Relaxed structures from a DFT study of interstitial O near the interface of amorphous HfO2 on amorphous InGaZnO4

They can include metastable forms and reference structures, such as a clean host or a free molecule. Learned potentials proposed many of the starting structures, and made any amorphous part.

A periodic cell (Ga20Hf40In20O161Zn20, charge +2), relaxed in HSE06:
261
Lattice="11 0 0 0 11 0 0 0 26.3517" pbc="T T T"
O 7.842 1.038 0.05
O 6.044 8.411 0.104
In 1.699 9.319 0.249
O 4.371 5.713 0.428
O 5.15 0.091 0.47
Ga 0.887 4.337 0.723
O 3.422 8.284 0.658
In 9.489 2.174 0.859
O 10.401 5.617 0.89
Zn 5.225 2.021 0.994
O 0.184 7.985 1.133
O 7.659 9.784 1.517
Zn 6.975 7.523 1.599
O 7.193 5.454 1.663
In 4.829 9.582 1.818
In 1.894 1.059 1.928
In 9.704 9.557 1.873
O 0.75 10.309 1.871
O 0.816 2.878 2.014
O 1.844 5.393 1.99
Zn 7.266 0.599 2.075
O 3.662 2.178 2.219
Ga 9.006 5.53 2.221
In 3.62 6.623 2.162
O 8.776 7.462 2.33
O 6.6 2.449 2.366
Ga 0.648 6.791 2.482
O 9.235 0.924 2.648
O 9.243 3.692 2.609
Zn 6.139 4.253 2.805
O 5.327 7.763 2.766
O 3.22 10.473 2.835
Zn 2.962 3.803 2.932
O 1.99 7.844 3.138
O 5.868 10.864 3.414
O 4.51 4.957 3.49
O 10.459 5.947 3.643
Ga 1.658 9.642 3.574
Zn 4.262 0.969 3.717
Zn 8.15 2.499 3.805
In 0.114 3.881 3.773
O 10.271 9.327 3.937
O 1.234 0.637 4.093
O 7.608 5.998 4.521
In 9.076 7.628 4.514
In 10.204 0.412 4.571
O 2.002 4.027 4.623
In 5.758 7.141 4.702
Ga 6.838 10.373 4.871
O 7.225 8.628 5.006
O 6.841 3.221 5.106
O 3.681 6.864 5.057
O 10.21 2.678 5.164
O 8.204 0.63 5.252
O 3.777 1.738 5.426
O 2.095 9.493 5.439
In 3.595 4.861 5.612
Ga 7.242 4.819 5.874
In 2.043 0.654 6.075
Zn 5.488 2.147 6.087
Ga 3.022 8.102 6.187
O 6.019 0.113 6.372
O 5.596 5.555 6.364
O 9.912 7.571 6.444
O 10.995 10.81 6.491
Zn 0.373 8.867 6.717
O 4.738 8.555 6.809
Ga 10.644 3.13 6.892
Ga 7.805 1.005 7.075
O 8.349 4.958 7.339
O 0.106 4.84 7.375
O 1.804 7.555 7.427
Ga 9.779 6.148 7.549
Ga 4.899 10.223 7.537
O 1.027 2.008 7.57
O 9.24 2.209 7.732
O 3.177 4.505 7.694
Zn 5.61 7.028 7.684
O 6.523 2.24 7.779
O 3.176 10.854 7.768
Zn 1.691 5.783 8.165
O 8.529 10.709 8.164
In 10.483 0.5 8.423
O 7.238 7.352 8.637
Zn 2.255 2.829 8.752
In 7.831 3.536 8.861
O 0.634 9.668 8.862
O 5.811 10.477 9.095
In 7.606 9.245 9.223
Ga 4.306 4.656 9.292
O 4.592 6.526 9.274
O 10.375 6.752 9.278
Ga 2.41 10.125 9.295
Zn 5.61 1.481 9.492
O 4.039 2.794 9.541
O 6.187 4.573 9.99
Ga 10.944 8.399 10.011
O 3.68 9.011 10.035
O 9.389 4.029 10.109
O 2.432 5.64 10.128
O 2.07 0.447 10.473
O 10.15 1.031 10.454
O 7.274 2.15 10.453
In 6.4 6.687 10.524
O 9.318 9.139 10.543
O 1.482 3.071 10.644
Ga 3.252 7.281 10.593
Ga 9.698 5.719 10.698
O 1.394 8.04 11.131
O 6.567 8.832 11.09
Ga 5.013 9.943 11.101
O 5.027 0.782 11.275
In 8.357 0.732 11.412
O 8.261 6.503 11.434
In 3.293 1.893 11.473
In 10.583 2.915 11.458
Ga 1.847 4.655 11.632
Zn 0.652 0.148 11.677
Zn 6.647 3.493 11.7
O 0.009 5.141 11.87
O 4.631 6.778 11.929
O 3.538 3.987 12.057
In 8.682 8.387 12.409
O 10.881 9.693 12.662
O 4.378 9.485 12.785
O 8.845 3.56 12.922
Ga 4.498 5.237 12.919
O 10.827 1.454 13.012
Ga 0.95 8.172 12.994
O 8.15 2.318 13.127
O 7.878 10.73 13.055
O 2.616 1.005 13.265
O 6.08 4.355 13.251
O 1.974 6.491 13.355
O 10.343 7.256 13.396
O 1.206 3.783 13.496
Zn 5.628 8.303 13.514
O 7.408 7.878 13.881
Zn 10.118 10.766 14.003
O 9.303 4.237 14.065
Hf 0.188 5.501 14.058
Zn 3.3 10.316 14.081
Hf 1.346 2.019 14.423
O 1.859 8.752 14.607
Hf 7.288 0.881 14.762
O 4.215 5.441 14.76
O 5.588 2.195 15.134
Zn 8.292 6.911 15.233
Hf 2.952 7.054 15.209
O 4.711 8.113 15.302
Hf 5.703 4.207 15.374
O 0.56 0.199 15.47
O 8.852 10.803 15.467
O 2.763 2.514 15.845
O 1.491 5.643 15.756
O 9.961 5.899 15.772
O 5.977 10.74 15.762
O 8.297 2.259 15.867
O -0.001 2.673 15.924
O 7.301 5.262 15.899
O 3.234 10.671 15.993
Hf 9.121 4.075 16.319
Hf 4.418 1.202 16.54
Hf 9.944 1.04 16.627
Hf 1.328 9.668 16.671
O 7.628 8.062 16.755
Hf 5.83 8.922 16.781
O 2.396 7.776 17.07
O 10.771 8.159 17.071
O 5.346 4.16 17.338
Hf 1.706 3.257 17.474
Hf 0.584 6.344 17.462
O 10.832 4.297 17.598
O 5.168 7.289 17.889
O 10.47 10.505 17.851
O 5.767 1.362 18.03
O 8.29 4.44 18.066
O 3.399 2.192 18.249
Hf 6.701 5.897 18.191
Hf 9.055 8.7 18.167
O 9.334 1.915 18.334
O 2.234 10.197 18.312
O 2.057 5.09 18.502
O 5.074 9.803 18.49
O 7.938 10.319 18.564
O 0.967 1.923 18.673
Hf 3.535 8.414 19.019
O 8.102 7.088 19.112
Hf 5.153 3.094 19.16
O 10.572 6.021 19.317
Hf 9.861 3.717 19.363
O 1.629 7.689 19.617
Hf 9.656 0.366 19.677
Hf 2.511 0.753 19.691
O 5.846 5.11 19.739
Hf 6.281 0.176 19.75
O 9.958 8.812 19.988
O 6.788 2.377 20.155
O 4.502 1.191 20.35
Hf 1.382 5.71 20.381
O 0.503 0.069 20.597
O 8.659 4.7 20.596
O 4.229 7.473 20.621
O 2.979 9.823 20.578
O 0.455 3.968 20.732
O 9.702 2.133 20.787
O 4.105 3.755 20.796
O 8.086 0.109 20.916
Hf 9.239 6.65 20.91
Hf 0.782 9.033 21.034
O 2.24 1.906 21.381
O 5.956 9.866 21.42
Hf 4.64 5.633 21.633
Hf 7.453 3.477 21.71
O 0.167 6.966 21.719
O 7.868 7.789 21.82
Hf 0.375 2.183 21.909
O 2.523 5.873 22.002
Hf 4.083 2.265 22.327
O 6.503 5.159 22.294
Hf 4.167 9.173 22.259
Hf 7.885 9.729 22.396
O 2.064 8.631 22.584
O 10.048 9.506 22.565
O 4.01 0.163 22.832
O 6.11 2.361 22.861
O 8.972 5.686 22.872
O 5.065 7.349 23.071
O 4.133 4.237 23.219
O 8.626 2.922 23.253
O 0.593 0.78 23.464
O 0.362 3.356 23.53
Hf 7.245 6.697 23.544
Hf 1.524 6.917 23.468
O 8.491 0.076 24.007
O 7.243 8.721 24.105
O 3.221 2.053 24.278
Hf 9.673 4.402 24.341
Hf 10.373 10.386 24.373
O 3.945 9.229 24.488
O 6.094 0.275 24.569
Hf 7.248 1.985 24.589
O 0.087 5.994 24.602
O 2.957 6.316 24.698
Hf 4.098 0.2 24.87
O 5.883 5.828 24.876
O 0.609 8.604 24.895
Hf 1.181 2.034 25.024
Hf 4.003 4.346 25.188
O 8.483 6.299 25.271
Hf 4.579 7.412 25.317
O 8.249 3.559 25.633
O 5.556 3.04 25.704
Hf 7.275 10.009 25.78
O 10.753 0.792 25.913
O 10.745 3.34 25.944
Hf 10.15 7.255 25.869
O 9.29 9.218 25.883
O 2.262 3.669 26
O 2.353 0.369 26.123
Zn 6.925 4.872 26.204

A periodic cell (Ga20Hf40In20O161Zn20, charge +2), relaxed in HSE06:
261
Lattice="11 0 0 0 11 0 0 0 26.3517" pbc="T T T"
O 7.846 1.053 0.058
O 6.045 8.425 0.106
In 1.699 9.331 0.246
O 4.379 5.72 0.425
O 5.158 0.095 0.474
Ga 0.888 4.345 0.715
O 3.421 8.293 0.656
In 9.5 2.178 0.856
O 10.408 5.631 0.887
Zn 5.221 2.025 0.979
O 0.182 7.989 1.133
O 7.672 9.792 1.519
O 7.199 5.469 1.64
Zn 6.971 7.531 1.593
In 4.828 9.584 1.819
In 1.893 1.062 1.922
In 9.706 9.528 1.878
O 0.743 10.313 1.876
O 0.806 2.877 2.004
O 1.846 5.392 1.99
Zn 7.262 0.605 2.08
O 3.658 2.184 2.213
Ga 9.01 5.541 2.21
In 3.618 6.63 2.15
O 8.765 7.461 2.349
O 6.576 2.457 2.371
Ga 0.65 6.792 2.482
O 9.245 3.71 2.589
O 9.204 0.972 2.691
Zn 6.118 4.27 2.731
O 5.325 7.762 2.768
O 3.22 10.484 2.834
Zn 2.961 3.812 2.921
O 1.993 7.846 3.135
O 5.879 10.86 3.424
O 4.518 4.957 3.479
O 10.463 5.95 3.647
Ga 1.661 9.645 3.569
Zn 4.277 0.982 3.708
Zn 8.146 2.527 3.776
In 0.109 3.877 3.765
O 10.258 9.315 3.944
O 1.221 0.634 4.097
O 7.612 5.96 4.541
In 9.067 7.61 4.533
In 10.19 0.404 4.576
O 1.997 4.016 4.615
In 5.754 7.087 4.691
Ga 6.832 10.34 4.885
O 7.204 8.588 5.021
O 3.679 6.822 5.059
O 10.202 2.685 5.166
O 6.895 3.155 5.153
O 8.223 0.534 5.331
O 3.779 1.748 5.42
O 2.101 9.486 5.428
In 3.596 4.815 5.615
Ga 7.252 4.774 5.894
In 2.045 0.648 6.062
Zn 5.497 2.115 6.093
Ga 3.007 8.075 6.163
O 5.995 0.083 6.376
O 5.59 5.492 6.366
O 9.879 7.558 6.478
O 10.986 10.779 6.495
Zn 0.364 8.839 6.727
O 4.716 8.511 6.822
Ga 10.637 3.135 6.89
Ga 7.795 0.983 7.11
O 0.085 4.83 7.439
O 8.348 4.918 7.373
O 1.785 7.527 7.398
O 1.03 2.003 7.544
Ga 4.862 10.192 7.522
Ga 9.749 6.139 7.594
O 9.248 2.201 7.745
O 3.184 4.467 7.7
Zn 5.557 6.966 7.686
O 6.51 2.212 7.799
O 3.144 10.826 7.757
Zn 1.704 5.765 8.168
O 8.484 10.768 8.332
In 10.511 0.499 8.402
O 7.203 7.267 8.632
Zn 2.24 2.821 8.755
In 7.838 3.48 8.895
O 0.61 9.636 8.871
O 5.775 10.429 9.077
In 7.532 9.162 9.163
Ga 4.37 4.576 9.272
O 4.58 6.441 9.292
O 10.286 6.758 9.336
Ga 2.396 10.081 9.285
Zn 5.615 1.438 9.515
O 4.031 2.751 9.544
O 6.218 4.513 10.013
Ga 10.893 8.403 10.044
O 3.661 8.952 10.004
O 2.333 5.668 10.114
O 9.237 3.997 10.322
O 10.221 1.007 10.421
O 2.11 0.394 10.487
O 7.305 2.029 10.456
O 9.242 9.207 10.541
O 1.438 3.043 10.622
In 6.374 6.645 10.558
Ga 3.212 7.246 10.6
Ga 9.661 5.71 10.778
In 8.376 0.425 11.112
O 1.355 8.049 11.147
O 6.536 8.819 11.072
Ga 4.969 9.902 11.09
O 5.008 0.734 11.269
In 3.295 1.877 11.482
In 10.558 2.848 11.505
O 8.236 6.55 11.471
Zn 0.668 0.063 11.637
Ga 1.798 4.633 11.582
Zn 6.817 3.468 11.746
O 10.995 5.124 11.899
O 4.593 6.765 11.92
O 3.48 3.989 12.031
In 8.693 8.412 12.458
O 10.831 9.639 12.642
O 4.337 9.438 12.771
Ga 4.45 5.22 12.908
O 10.966 1.348 12.97
Ga 0.935 8.155 13.019
O 8.022 10.776 12.982
O 7.978 2.545 13.193
O 6.055 4.41 13.213
O 2.728 1.045 13.317
O 9.26 3.076 13.424
O 1.962 6.496 13.381
O 10.324 7.232 13.422
O 1.156 3.754 13.52
Zn 5.609 8.283 13.51
O 7.395 7.925 13.914
Zn 10.09 10.799 13.944
O 9.242 4.319 14.098
Hf 0.193 5.488 14.091
Zn 3.332 10.313 14.095
Hf 1.381 1.993 14.438
O 1.848 8.761 14.619
Hf 7.315 0.914 14.701
O 4.209 5.446 14.757
O 5.61 2.224 15.109
Zn 8.304 6.942 15.249
Hf 2.953 7.058 15.218
Hf 5.734 4.235 15.34
O 4.703 8.13 15.301
O 8.85 10.823 15.439
O 0.564 0.21 15.471
O 5.986 10.767 15.712
O 8.314 2.272 15.847
O 1.503 5.634 15.778
O 9.974 5.936 15.817
O 2.78 2.533 15.854
O 0.001 2.69 15.916
O 7.314 5.3 15.909
O 3.249 10.688 16.001
Hf 9.146 4.093 16.337
Hf 4.443 1.23 16.517
Hf 9.944 1.053 16.608
Hf 1.327 9.682 16.67
O 7.629 8.098 16.76
Hf 5.832 8.962 16.761
O 2.397 7.785 17.075
O 10.778 8.183 17.081
O 5.362 4.177 17.315
Hf 1.721 3.278 17.477
Hf 0.585 6.364 17.467
O 10.847 4.307 17.61
O 10.469 10.525 17.847
O 5.172 7.319 17.876
O 5.78 1.381 18.017
O 8.292 4.461 18.077
O 3.415 2.212 18.248
Hf 6.705 5.921 18.171
Hf 9.059 8.721 18.168
O 9.349 1.941 18.321
O 2.235 10.206 18.314
O 2.069 5.106 18.511
O 5.084 9.828 18.479
O 7.95 10.347 18.564
O 0.987 1.938 18.675
Hf 3.546 8.429 19.007
Hf 5.166 3.117 19.14
O 8.109 7.105 19.107
O 10.58 6.034 19.321
Hf 9.865 3.738 19.367
O 1.639 7.703 19.617
Hf 6.289 0.197 19.743
Hf 9.66 0.392 19.666
Hf 2.525 0.772 19.678
O 5.847 5.133 19.723
O 9.966 8.818 19.991
O 6.797 2.396 20.144
O 4.514 1.206 20.345
Hf 1.39 5.721 20.381
O 0.504 0.086 20.597
O 8.668 4.722 20.604
O 4.24 7.492 20.614
O 2.987 9.838 20.574
O 0.464 3.98 20.737
O 9.706 2.152 20.781
O 4.122 3.768 20.789
O 8.094 0.129 20.915
Hf 9.246 6.675 20.904
Hf 0.796 9.049 21.022
O 2.251 1.915 21.377
O 5.963 9.884 21.414
Hf 4.65 5.648 21.617
Hf 7.457 3.491 21.7
O 0.176 6.984 21.719
O 7.868 7.809 21.817
Hf 0.384 2.188 21.898
O 2.535 5.889 21.998
Hf 4.175 9.187 22.248
Hf 4.093 2.279 22.318
O 6.509 5.176 22.286
Hf 7.888 9.748 22.392
O 2.071 8.649 22.581
O 10.043 9.52 22.571
O 4.019 0.176 22.829
O 6.12 2.372 22.858
O 8.979 5.71 22.875
O 5.071 7.366 23.066
O 8.636 2.934 23.239
O 4.141 4.248 23.211
O 0.598 0.789 23.465
O 0.37 3.362 23.523
Hf 7.249 6.715 23.537
Hf 1.533 6.933 23.459
O 8.493 0.098 24.012
O 7.245 8.739 24.105
O 3.227 2.066 24.276
Hf 9.683 4.409 24.324
Hf 10.377 10.397 24.371
O 3.949 9.241 24.486
O 6.099 0.289 24.574
Hf 7.262 1.992 24.578
O 0.097 6.004 24.594
O 2.963 6.329 24.696
Hf 4.103 0.212 24.864
O 5.886 5.843 24.867
O 0.615 8.617 24.893
Hf 1.187 2.047 25.018
Hf 4.008 4.355 25.178
O 8.486 6.318 25.272
Hf 4.583 7.425 25.307
O 8.258 3.569 25.617
O 5.561 3.053 25.701
Hf 7.28 10.022 25.781
O 10.76 0.806 25.917
O 10.748 3.353 25.936
Hf 10.157 7.263 25.855
O 9.294 9.225 25.88
O 2.267 3.68 25.998
O 2.358 0.376 26.124
Zn 6.941 4.887 26.178

A periodic cell (Ga20Hf40In20O161Zn20, charge +1, net moment 1 μB), relaxed in HSE06:
261
Lattice="11 0 0 0 11 0 0 0 26.3517" pbc="T T T"
O 7.863 1.052 0.059
O 6.046 8.415 0.117
In 1.711 9.331 0.244
O 4.352 5.728 0.437
O 5.175 0.093 0.478
Ga 0.88 4.345 0.734
O 3.423 8.29 0.673
In 9.51 2.169 0.883
O 10.402 5.621 0.887
Zn 5.243 2.029 1.007
O 0.195 7.99 1.137
O 7.662 9.788 1.528
Zn 6.978 7.5 1.594
O 7.19 5.432 1.683
In 4.845 9.577 1.821
In 1.901 1.056 1.927
In 9.71 9.565 1.875
O 0.761 10.308 1.869
O 0.819 2.874 2.017
O 1.845 5.392 1.999
Zn 7.279 0.599 2.083
O 3.67 2.167 2.216
Ga 9.007 5.524 2.218
In 3.629 6.618 2.19
O 8.783 7.458 2.317
O 6.629 2.434 2.367
Ga 0.653 6.793 2.481
O 9.256 3.685 2.614
O 9.264 0.9 2.652
O 5.342 7.757 2.775
O 3.229 10.465 2.833
Zn 2.963 3.792 2.918
Zn 6.186 4.224 2.892
O 1.994 7.839 3.144
O 5.873 10.854 3.412
O 4.515 4.925 3.487
O 10.464 5.944 3.64
Ga 1.668 9.636 3.575
Zn 4.267 0.958 3.717
Zn 8.191 2.472 3.831
In 0.124 3.881 3.785
O 10.293 9.315 3.934
O 1.249 0.623 4.096
O 7.635 6 4.514
In 9.104 7.617 4.514
In 10.222 0.391 4.588
O 2.011 4.02 4.612
In 5.785 7.16 4.718
Ga 6.86 10.375 4.858
O 6.818 3.255 5.045
O 3.698 6.848 5.021
O 7.264 8.634 4.999
O 8.214 0.646 5.24
O 10.207 2.66 5.157
O 3.787 1.737 5.417
O 2.116 9.475 5.438
In 3.632 4.842 5.58
Ga 7.267 4.818 5.868
In 2.062 0.635 6.075
Zn 5.505 2.14 6.07
Ga 3.048 8.075 6.168
O 6.029 0.109 6.347
O 5.633 5.576 6.345
O 9.942 7.537 6.442
O 0.016 10.788 6.497
Zn 0.396 8.84 6.734
O 4.782 8.527 6.766
Ga 10.648 3.09 6.897
Ga 7.82 0.972 7.088
O 0.137 4.805 7.321
O 8.384 4.909 7.321
O 1.844 7.509 7.41
Ga 9.807 6.106 7.543
Ga 4.934 10.192 7.516
O 1.044 1.978 7.559
O 3.238 4.456 7.642
O 6.546 2.237 7.741
O 9.258 2.163 7.74
Zn 5.677 7.028 7.687
O 3.212 10.831 7.743
Zn 1.734 5.716 8.102
O 8.561 10.623 8.096
In 10.479 0.454 8.449
Zn 2.306 2.766 8.717
O 7.309 7.29 8.658
O 0.661 9.614 8.837
In 7.834 3.525 8.888
O 5.874 10.443 9.047
O 4.633 6.511 9.233
In 7.669 9.2 9.245
Ga 4.348 4.629 9.268
O 10.428 6.684 9.257
Ga 2.427 10.104 9.263
Zn 5.647 1.454 9.461
O 4.059 2.766 9.533
O 9.47 4.028 10.035
O 6.192 4.53 10.001
Ga 0.014 8.325 9.998
O 3.701 8.982 9.968
O 2.519 5.541 10.053
O 2.063 0.431 10.42
O 7.333 2.092 10.382
O 10.095 0.952 10.475
In 6.431 6.631 10.532
Ga 3.279 7.237 10.522
O 9.379 8.964 10.532
O 1.494 2.993 10.615
Ga 9.759 5.695 10.703
O 6.549 8.784 11.043
O 1.479 7.938 11.085
Ga 5.006 9.885 11.053
O 5.009 0.718 11.188
In 10.573 2.85 11.396
In 8.25 0.674 11.528
In 3.307 1.838 11.453
Ga 1.884 4.575 11.535
O 8.284 6.367 11.536
Zn 0.647 0.164 11.651
O 0.126 5.145 11.822
Zn 6.685 3.262 11.868
O 4.611 6.756 11.874
O 3.546 3.938 12.101
In 8.767 8.342 12.482
O 8.919 3.729 12.698
O 0.091 9.694 12.669
O 4.348 9.495 12.762
Ga 4.447 5.265 12.923
O 10.755 1.464 13.02
O 7.233 1.763 13.036
Ga 1.056 8.159 12.971
O 8.27 10.33 13.007
O 2.591 0.997 13.243
O 6.147 4.543 13.22
O 10.441 7.231 13.323
O 2.084 6.521 13.407
O 1.197 3.753 13.516
Zn 5.592 8.326 13.491
O 9.227 4.526 13.675
Zn 7.59 5.854 13.809
O 7.297 7.68 13.768
Zn 10.073 10.688 13.957
Hf 0.344 5.518 14.052
Zn 3.262 10.306 14.083
Hf 1.306 1.982 14.422
O 1.867 8.736 14.658
Hf 7.204 0.926 14.805
O 4.229 5.45 14.766
O 5.484 2.216 15.265
Hf 2.99 7.093 15.291
O 4.733 8.122 15.315
O 0.508 0.203 15.447
Hf 5.629 4.184 15.468
O 8.787 10.833 15.48
O 7.364 5.089 15.647
O 10.152 5.749 15.733
O 8.308 2.337 15.752
O 1.623 5.6 15.801
O 5.858 10.739 15.779
O 2.719 2.463 15.875
O 10.967 2.714 15.904
O 3.15 10.657 15.998
Hf 9.105 4.14 16.334
Hf 9.902 1.067 16.579
Hf 4.352 1.152 16.615
Hf 1.28 9.686 16.692
Hf 5.8 8.948 16.823
O 7.469 7.945 16.973
O 2.341 7.819 17.12
O 10.718 8.148 17.07
O 5.403 4.342 17.404
Hf 0.511 6.312 17.381
Hf 1.686 3.277 17.48
O 10.817 4.276 17.67
O 10.458 10.537 17.808
O 8.262 4.589 18.039
O 5.032 7.375 17.957
O 5.778 1.447 18.055
Hf 6.693 6.087 18.244
Hf 9.009 8.705 18.152
O 9.294 1.94 18.303
O 3.41 2.269 18.281
O 2.209 10.252 18.334
O 2.03 5.121 18.512
O 5.026 9.913 18.504
O 7.909 10.35 18.538
O 0.969 1.937 18.684
Hf 3.486 8.488 19.048
Hf 5.172 3.183 19.178
O 10.555 6.111 19.311
O 8.099 7.163 19.254
Hf 9.816 3.712 19.373
Hf 6.276 0.232 19.748
Hf 9.662 0.353 19.653
Hf 2.505 0.804 19.722
O 1.635 7.765 19.709
O 5.811 5.28 19.786
O 9.959 8.992 19.961
O 6.795 2.48 20.181
Hf 1.347 5.761 20.349
O 4.513 1.251 20.377
O 0.512 0.144 20.63
O 8.628 4.725 20.588
O 2.96 9.908 20.62
O 0.399 4.015 20.736
O 4.225 7.588 20.682
O 9.701 2.134 20.768
O 4.139 3.806 20.813
O 8.079 0.14 20.9
Hf 9.233 6.642 20.952
Hf 0.76 9.102 21.069
O 2.241 1.984 21.398
O 5.961 9.909 21.442
Hf 4.635 5.709 21.634
O 0.135 7.014 21.742
Hf 7.45 3.541 21.763
Hf 0.361 2.21 21.904
O 7.904 7.817 21.88
O 2.506 5.904 21.974
Hf 4.09 2.313 22.337
O 6.485 5.209 22.327
Hf 4.163 9.209 22.271
Hf 7.878 9.768 22.396
O 2.062 8.662 22.611
O 10.059 9.549 22.574
O 4.008 0.209 22.851
O 6.117 2.404 22.896
O 8.939 5.651 22.886
O 5.068 7.384 23.104
O 4.122 4.278 23.225
O 8.657 2.917 23.257
O 0.596 0.806 23.471
O 0.366 3.378 23.541
Hf 1.52 6.936 23.451
Hf 7.237 6.729 23.585
O 8.495 0.113 24.008
O 7.238 8.764 24.119
O 3.237 2.101 24.305
Hf 9.677 4.413 24.358
Hf 10.377 10.411 24.385
O 3.946 9.262 24.512
O 6.103 0.302 24.58
Hf 7.283 1.987 24.591
O 0.079 6.018 24.598
O 2.947 6.337 24.696
Hf 4.107 0.232 24.88
O 5.879 5.849 24.906
O 0.604 8.631 24.903
Hf 1.186 2.057 25.025
Hf 3.99 4.358 25.19
O 8.483 6.345 25.28
Hf 4.564 7.426 25.332
O 8.24 3.585 25.626
O 5.557 3.075 25.736
Hf 7.267 10.024 25.796
O 10.769 0.805 25.925
Hf 10.153 7.277 25.874
O 9.291 9.244 25.894
O 10.739 3.343 25.956
O 2.249 3.693 26.007
O 2.364 0.387 26.13
Zn 6.863 4.827 26.238
